DFT results

* alpha-quartz SiO₂, substitutional Pt on the Si site (Pt_Si), net spin 2 μB at charge 0 and 1 μB at charge -1: HSE06 (remark: one vibration describes it poorly; such values missed their lab check) Huang–Rhys factor in charge state 0, starting from the geometry of charge state -1 40, effective phonon energy ħΩ in charge state 0, along the 0/-1 configuration coordinate 18 meV, Huang–Rhys factor in charge state -1, starting from the geometry of charge state 0 35, effective phonon energy ħΩ in charge state -1, along the 0/-1 configuration coordinate 21 meV, PL band width W(0 K) for electron capture by the 0 state 0.51 eV, PL FWHM (0 K, hole capture, initial charge -1) 0.52 eV
* m-HfO₂, substitutional Cr on the Hf site (Cr_Hf), net spin 3 μB at charge -1 and 4 μB at charge -2: HSE06 (remark: one vibration describes it poorly; such values missed their lab check) Huang–Rhys factor in charge state -1, starting from the geometry of charge state -2 58, effective phonon energy ħΩ in charge state -1, along the -1/-2 configuration coordinate 34 meV, Huang–Rhys factor in charge state -2, starting from the geometry of charge state -1 54, effective phonon energy ħΩ in charge state -2, along the -1/-2 configuration coordinate 21 meV